Calculated properties

* monoclinic ZrO2 (space group P21/c), Ru on Zr's site, charge 0, spin 1, about C1 symmetry, nucleus: Zr with 7 O at 2.06 to 2.30 Å, 3.34 Å from the atom with the most spin: DD-PBE0 on HSE06 geometries (remark: hardly checked against measurements for such a metal; the isotropic part lacks core polarization) ⁹¹Zr dipolar hyperfine term T (A∥ = a_iso + 2T) -0.75 MHz
* ordered Hf0.5Zr0.5O2 (space group No. 7), (W_{Hf}–V_{Hf}) defect complex, polar orthorhombic phase, Hf and Zr in alternate (001) planes, charge -3, spin 1/2, about C1 symmetry, nucleus: Zr with 7 O at 2.04 to 2.27 Å, 3.49 Å from the atom with the most spin: HSE (remark: hardly checked against measurements for such a metal; the isotropic part lacks core polarization) ⁹¹Zr dipolar hyperfine term T (A∥ = a_iso + 2T) 0.30 MHz